{"compound": "Si4O5N2 on Si(001)", "system": "Si dangling bond (backed by three Si, a centre of the Pb family) near the interface, 0.9 Å into the Si from interface 1, total charge 0, reaction: Si• + HF → Si-F + H", "method": "LC-ωPBE", "remark": "one path at one site in one model; a route with other bond changes is lower; the released atom ends up bonded, not free; an end point may not be fully relaxed; more than one step, with one saddle converged; not checked against measurements", "reverse barrier [eV]": 1.66}
{"compound": "nucleophilic cleavage of the Si–O bond of Si(OH)₃–OHf(OH)₃, a molecular model of hafnium silicate, by the F⁻ ion in water", "system": "3 further explicit waters, etchant at 1 mol/L, associative path", "method": "ωB97M-V/SMD//B3LYP-D4", "remark": "this method missed its lab check; includes the metal's uptake of water; the metal may hold too few waters; forms with a further bridge, which can be much lower, were left out", "Gibbs energy of the reactant complex relative to the separated reactants (25 °C) [kJ/mol]": -49.0, "Gibbs energy of the first transition state relative to the separated reactants (Si-F forms, 25 °C) [kJ/mol]": 14.1, "Gibbs energy of the intermediate relative to the separated reactants (adduct, 25 °C) [kJ/mol]": -21.2, "Gibbs energy of the second transition state relative to the separated reactants (Si-O breaks, 25 °C) [kJ/mol]": -2.9, "Gibbs energy of the product complex relative to the separated reactants (25 °C) [kJ/mol]": -23.1}
{"compound": "polar orthorhombic (Pca21) Hf0.5Zr0.5O2 with Y on 6.25% of the cation sites and compensating vacancies on 1.56% of the O sites", "system": "(001) film at -1% biaxial strain, one quasi-random Hf15Zr15Y2O63 cell", "method": "r2SCAN+rVV10", "mean Bader charge of Y [e]": 2.23, "mean Bader charge of Hf [e]": 2.73, "mean Bader charge of Zr [e]": 2.68, "mean Bader charge of O [e]": -1.36}
{"compound": "interstitial oxygen in amorphous indium gallium oxide (In:Ga = 2:1)", "system": "at a site where it rests at charge 0 as a peroxide ion, with O bonded to In at 2.14 Å, In at 2.15 Å, and O bonded to In at 2.27 Å, In at 2.28 Å, In at 2.63 Å", "method": "r²SCAN", "remark": "a learned potential made the glass; not checked against measurements, and a related check on crystals missed; one site in one model; includes a lasting rearrangement of the glass", "transition level above valence band (0/-2) [eV]": 0.81}
{"compound": "clean Si₀.₅Ge₀.₅(100)-p(2×2) with buckled dimers", "system": "Cl atom (bonded to Si of the surface) of reacted HCl (split into Cl (on Si) and H (on Ge)), coverage 0.82 per nm²", "method": "HSE06 ΔSCF on r2SCAN+rVV10 geometries", "remark": "not checked against measurements; one random arrangement of the alloy; other products may be lower", "core-level Cl 2p3/2 binding-energy shift (relative to Cl bonded to H in gaseous HCl) [eV]": -3.58}
{"compound": "Si(CH₃)₂(OC(CH₃)(CHC(CH₃)(O))) on Ir(111)", "method": "rev-vdW-DF2", "remark": "this method missed its lab check", "formation energy (against CH4(g), H2O(g), SiH4(g) and H2(g)) [eV]": 2.49}
{"compound": "reduced-density amorphous InGaZnO₄ (ρ = 5.53 g cm⁻³)", "system": "O atom (bonded to 2 Ga and 1 Zn; 2.57 Å from the defect) at interstitial H (charge -1; as H on metal; nearest metals Zn at 1.6 Å, Ga at 2.0 Å, Zn at 3.0 Å, Zn at 3.1 Å and In at 3.2 Å)", "method": "LAK on r2SCAN geometries", "remark": "such values missed their lab check; a learned potential made the glass; usually not the lowest form at this charge", "quadrupole coupling C_Q of ¹⁷O [MHz]": 5.23}
{"compound": "amorphous In-Zn oxide (In:Zn = 1:3)", "system": "In atom (with a share of the trapped electrons; neighbours O at 2.10, 2.17, 2.19 and 2.23 Å; nearest metal In at 2.88 Å; 3.65 Å from the defect) at interstitial H (charge -1; as a hydroxyl; nearest metals Zn at 2.3 Å, Zn at 2.3 Å, Zn at 2.4 Å, Zn at 2.5 Å and Zn at 2.7 Å)", "method": "HSE06 on r2SCAN geometries", "remark": "such values missed their lab check, which had only other elements; a learned potential made the glass; it may ionize in a larger cell; metals trap two of the electrons, and in HSE06 such forms are almost never as stable as charge +1; includes a lasting rearrangement of the glass", "quadrupole coupling C_Q of ¹¹⁵In [MHz]": 174, "field-gradient asymmetry η": 0.68}
{"compound": "Σ11 (77-1)/(-5-57)[1-10] asymmetric tilt grain boundary in diamond-cubic C", "method": "HSE06", "remark": "not checked against measurements; a lower structure may exist", "grain boundary energy [J/m²]": 3.458}
{"compound": "amorphous InZnO_x (In/Zn = 1/1)", "system": "O atom (neighbours Zn at 1.93 Å (which has 4 O), Zn at 1.99 Å (4 O), Zn at 2.06 Å (4 O), In at 2.15 Å (6 O); 2.69 Å from the defect) at interstitial H (charge -1; as H on metal; nearest metals Zn at 1.7 Å, Zn at 1.8 Å, In at 2.8 Å, Zn at 2.9 Å and Zn at 3.1 Å)", "method": "LAK ΔSCF on r2SCAN geometries", "remark": "not checked against measurements; a learned potential made the glass; usually not the lowest form at this charge; without the cell's charged background, about 0.2 eV higher per unit of positive charge", "core-level O 1s binding-energy shift (relative to its element's mean in the defect-free film) [eV]": -0.03}
{"compound": "SiFCH3 adsorbed on Ni/Si-terminated NiSi(111)", "method": "rev-vdW-DF2", "net Bader charge on the adsorbate [e]": 0.06, "work function change on adsorption (one adsorbate per 1.16 nm²) [eV]": -0.21, "highest harmonic wavenumber of the adsorbate [cm-1]": 3039}
{"compound": "neutral S atom interacting with a neutral Y atom in vacuum", "system": "lowest electronic state found, the interaction energy over the bare nuclei's repulsion", "method": "scalar-relativistic r2SCAN", "remark": "not checked against measurements", "screening function (0.5 Å apart)": 0.0669, "screening function (0.6 Å apart)": 0.0456, "screening function (0.7 Å apart)": 0.0331, "screening function (0.8 Å apart)": 0.0247, "screening function (0.9 Å apart)": 0.0184, "screening function (1 Å apart)": 0.0133}
{"compound": "gas-phase reaction BiH2(tBu) → BiH + isobutane", "method": "CCSD(T)//PBE0-D3(BJ)", "remark": "not checked against measurements; the products need a change of spin", "activation enthalpy at 298 K (one step) [kJ/mol]": 143.3}
{"compound": "AlFI₂* dissociation to AlFI* + I* on the RhAl(110) surface exposing both Al and Rh", "method": "harmonic transition-state theory on optB88-vdW//rev-vdW-DF2", "remark": "the same calculation in rev-vdW-DF2 missed its lab check on barriers", "log10 of the reaction probability per collision from the gas (300 °C)": 0.0}
{"compound": "the gas-phase reaction Zr(NMe2)3(OMe) → ZrH(NMe2)3 + HCHO", "method": "transition-state theory on ωB97M-V//PBE0-D3(BJ)", "remark": "not checked against measurements; the saddle lies below the separated products", "log10 of the high-pressure rate constant in s⁻¹ (200 °C)": -13.5, "log10 of the high-pressure rate constant in s⁻¹ (300 °C)": -8.8, "log10 of the high-pressure rate constant in s⁻¹ (400 °C)": -5.5}
{"compound": "gaseous GeHEt2", "system": "name: diethylhydridogermanium", "method": "PBE0-D3(BJ)//ωB97X-D3(BJ)", "remark": "not checked against measurements", "vertical ionization energy [eV]": 7.42, "adiabatic ionization energy [eV]": 6.54, "vertical electron affinity [eV]": 0.58, "adiabatic electron affinity [eV]": 1.24, "anion vertical detachment energy [eV]": 1.72}
{"compound": "gallium mononitride", "system": "vacancy–vacancy complex (V_N–V_Ga), charge +3, spin 3/2, about Cs symmetry, nucleus: Ga with 4 N at 1.94 to 1.95 Å, 3.51 Å from the atom with the most spin, mean of 2 alike", "method": "r2SCAN on HSE06 geometries", "remark": "a state with opposed spins is lower; the ground state is unsure", "net spin on the atom (in its Voronoi cell) [electrons]": -0.002}
{"compound": "Al substitutional at the S site of freestanding single-layer 1T-SnS₂", "method": "r2SCAN+rVV10", "remark": "the same atoms are lower as another defect; such values missed their lab check", "transition level above valence band (0/-1) [eV]": 1.93, "transition level below conduction band (0/-1) [eV]": 0.03, "transition level relative to the vacuum level (0/-1) [eV]": -5.19, "transition level above valence band (-1/-2) [eV]": 2.59, "transition level below conduction band (-1/-2) [eV]": -0.63, "transition level relative to the vacuum level (-1/-2) [eV]": -4.53}
{"compound": "SiH2I2 adsorbed on Si(100)-(2×1), with one F on each dimer atom", "system": "coverage 0.85 per nm², reacted: split into SiH2FI (with F from the surface, unbound) and I (on Si), 1 I-Si bond opened", "method": "ωB97M-V//r2SCAN+rVV10", "remark": "not checked against measurements; other products may be lower", "reactive adsorption energy from the gas (negative if exothermic) [eV]": -0.99}
{"compound": "the aqueous conversion of [TiCl2(H2O)4]⁺ (octahedral, doublet) to [TiCl2(H2O)5]⁺ (pentagonal bipyramidal, doublet)", "system": "balanced by liquid water", "method": "PBE0-D3(BJ)/SMD//B3LYP-D4 with no outer waters", "remark": "not checked against measurements", "standard Gibbs energy change at 25 °C [kJ/mol]": 37.7}
{"compound": "a-In–Ga–Zn–O with cation ratio In:Ga:Zn = 2:1:2", "system": "O atom (bonded to 2 In and 2 Zn at 2.00 to 2.23 Å), defect-free, quenched sample 4", "method": "HSE06 on r2SCAN geometries", "remark": "such values missed their lab check; a learned potential made the glass", "quadrupole coupling C_Q of ¹⁷O [MHz]": 4.69}
{"compound": "RuAl", "space_group": "Pm-3m", "system": "Zn on Ru's site", "method": "r²SCAN", "Bader charge of Zn [e]": -0.39, "magnetic moment of Zn [μB]": 0.0, "relaxation volume [Å³]": 1.6, "shortest Zn-Al distance [Å]": 2.69, "shortest Zn-Ru distance [Å]": 2.91}
{"compound": "gas-phase reaction Ta(iBu)Cl4 → TaHCl4 + Me2C=CH2", "method": "CCSD(T)//PBE0-D3(BJ)", "remark": "not checked against measurements", "reaction enthalpy at 298 K [kJ/mol]": 104.1}
{"compound": "amorphous In-Ga-Zn oxide (In:Ga:Zn = 2:3:1)", "system": "Ga atom (bonded to 5 O; 2.82 Å from the defect) at interstitial H (charge -1; as H on metal; nearest metals Zn at 1.6 Å, Ga at 1.9 Å, Zn at 2.3 Å, Ga at 2.8 Å and Ga at 3.0 Å)", "method": "LAK on r2SCAN geometries", "remark": "such values missed their lab check; a learned potential made the glass; usually not the lowest form at this charge", "quadrupole coupling C_Q of ⁷¹Ga [MHz]": 10.8}